When Sb6TeO12 in No. 148 is calculated with rev-vdW-DF2, the hole effective mass (harmonic mean over directions) is 1.622 m0.

We ran DFT (PBEsol) on a (110) film of Sr2Ni3 (about 9 Å thick, with Ca for the outermost Sr) and found that its electronic DOS in a window of about ±0.2 eV centered on the Fermi energy is 0.972 states/eV per atom.

We ran HISS on a (100) surface slab of Ti2Pd2Ag (thickness: approx. 15 Å, indexing: ordered cell, substitution: Ni for outermost Pd) and found that its electronic DOS in a window of about ±0.2 eV centered on the Fermi energy is 0.350 states/eV per atom, its electron spin polarization in an energy window around EF is 2.30 % and its highest spin moment of any atom is 1.245 Bohr magnetons.

When a (110)-oriented surface of Nb2VAu in No. 123 (9.1 Å thick film) is calculated with DFT (PBEsol), the electron work function is 4.5 eV.

We ran r2SCAN+SOC on a (11-20)-oriented surface of Pd2Cu7 in No. 162 (4.5 Å thick film) (remark: doubtful: it includes the strain energy of another functional's geometry) and found that its specific surface energy is 1.7 J m-2.

When Ba2Pt2Au2BiAsSb2 in No. 6 is calculated with MS0, the formation energy per atom is -0.8 eV per atom.

When a (010)-oriented surface of V5Mn6Ge in No. 65 (12.0 Å thick film) is calculated with DFT (r2SCAN) (remark: doubtful), the electron work function is 4.7 eV.

We ran HISS on Fe5Ag4Ni in No. 47 and found that its calculated band gap Eg is 0.0 eV.

We ran DFT (r2SCAN) on ZrNbN in No. 129 and found that its formation energy per atom is -1.3 eV per atom.

When the neutral Ni vacancy (next to 2 Ni, 3 Sb and 3 Sn) in Ni3Sn2Sb2 in No. 1 (relative to the pure elements, supercell of 35 atoms) is calculated with DFT (PBEsol), the defect formation energy is 0.7 eV.

We ran vdW-DF-cx on CrRu3 in P-6m2 and found that its electronic DOS in a window of about ±0.2 eV centered on the Fermi energy is 0.988 states/eV per atom and its average vF is 4.339 10⁵ m/s.

When MgMnBi2S4Br2 in No. 12 is calculated with DFT (PBEsol) (remark: not the ground state), the magnetic moment per atom is 0.5 μB/atom.

When a neutral interstitial Li atom in LuAlO3 in No. 74 (relative to the pure elements, supercell of 40 atoms) is calculated with DFT (PBEsol), the defect formation energy is 4.0 eV.

We ran hybrid DFT (HSE06) on La5YAg4 in No. 123 (remark: doubtful: it includes the strain energy of another functional's geometry) and found that its formation energy per atom is -0.2 eV per atom.

When TlMnSbI6 in P312 is calculated with DFT (PBEsol) (remark: doubtful: two programs disagree under PBEsol), the CBM effective mass is 0.98 m0.

When a neutral Hg-on-Mn antisite in HgMnO3 in No. 148 (relative to the pure elements, supercell of 40 atoms) is calculated with hybrid DFT (HSE06) (remark: doubtful: it includes the strain energy of another functional's geometry), the defect formation energy is 7.4 eV.

When HfNbV2O8 in No. 8 is calculated with DFT (r2SCAN), the lattice parameter a is 12.59 Å, the unit-cell edge length b is 3.861 Å and the cell length c is 6.649 Å.

We ran DFT (r2SCAN) on a (110)-oriented surface of half-Heusler HfPtPb in No. 216 (6.8 Å thick film) and found that its electron work function is 4.4 eV.

When a (100)-oriented surface of MgTiNi in No. 129 (7.5 Å thick film) is calculated with DFT (LDA) (remark: doubtful: it includes the strain energy of another functional's geometry), the specific surface energy is 1.9 J m-2.

When a neutral interstitial H atom in Pt3B in No. 17 (supercell size: 32 atoms) is calculated with DFT (r2SCAN), the largest displacement of a host atom is 0.090 Å.

When V6MoAl in No. 200 is calculated with rev-vdW-DF2, the electronic DOS in a window of about ±0.4 eV centered on the Fermi energy is 1.090 states/eV per atom.

We ran hybrid DFT (HSE06) on a (010)-oriented surface of laurionite-type SrHOI (8.4 Å thick film) and found that its VBM depth below vacuum is 5.9 eV.

We ran DFT (r2SCAN) on Co3PtNi2Cu2Al8 in I4mm and found that its electronic DOS in a window of about ±0.4 eV centered on the Fermi energy is 0.288 states/eV per atom, its electron spin polarization in an energy window around EF is 12.73 %, its highest spin moment of any atom is 1.131 Bohr magnetons and its excess enthalpy over a mechanical mixture of P4mm Co2NiCuAl4 and P4mm Pt2NiCuAl4 is -22.98 meV atom⁻¹.

We ran hybrid DFT (HSE06) on Al2B4As3PSb2 in No. 8 and found that its crystallographic density Dx is 4.652 g cm⁻³, its average distance from each atom to its closest neighbor is 2.169 Å, its lattice parameter a is 19.35 Å, its unit-cell edge length b is 3.667 Å, its cell length c is 6.352 Å and its conventional unit-cell parameter β is 109.2 °.